DFT results

a free-standing (011) film of 8 cation layers cut from polar orthorhombic (Pca21) ZrO2, polar axis c, with 3 H2O taken up on each face per 38 Å² cell by r²SCAN+rVV10 (remark: not checked against measurements) => percent change in the distance between cation planes 1 and 2 with respect to the bulk (counting from the positively polarized surface) -7.8 %, percent change in the distance between cation planes 2 and 3 with respect to the bulk (counting from the positively polarized surface) 3.1 %, percent change in the distance between cation planes 3 and 4 with respect to the bulk (counting from the positively polarized surface) 0.7 %, percent change in the distance between cation planes 4 and 5 with respect to the bulk (counting from the positively polarized surface) 0.9 %, percent change in the distance between cation planes 5 and 6 with respect to the bulk (counting from the positively polarized surface) 0.6 %, percent change in the distance between cation planes 6 and 7 with respect to the bulk (counting from the positively polarized surface) -1.1 %
hydrogenated amorphous SiCN with 39 atomic percent hydrogen (simulated as Si36N22C28H54), reaction Si-CH3 + H2 → Si-H + CH4 of one molecule with one Si-CH3 bond, at a typical Si–C linkage of 1.87 Å, target Si bonded to 2 N and 2 C, leaving C to 3 H and 1 Si, with Si–C–X angles of 107°, 111° and 115° by transition-state theory on r²SCAN+rVV10 (remark: not checked against measurements; the glass is a bond-switching model; other bonds change too; no tunnelling or back reaction) => log10 of the attempt frequency in s⁻¹ at 900 °C, including the zero-point energy factor 11.4